r2SCAN and r2SCAN+rVV10 predicts that TaAgRb<sub>2</sub>S<sub>4</sub> (space group Fddd) has a static dielectric constant of 6.5.

r2SCAN+SOC predicts that free holes in GaLaOS<sub>2</sub> (space group Pbcm) has a 300 K Seebeck coefficient when doped to 1e+18 carriers per cubic centimeter of 625 μV/K, a 300 K Seebeck coefficient when doped to 1e+19 carriers per cubic centimeter of 426 μV/K, a 300 K Seebeck coefficient when doped to 1e+20 carriers per cubic centimeter of 228 μV/K and a 300 K Seebeck coefficient when doped to 1e+21 carriers per cubic centimeter of 49 μV/K.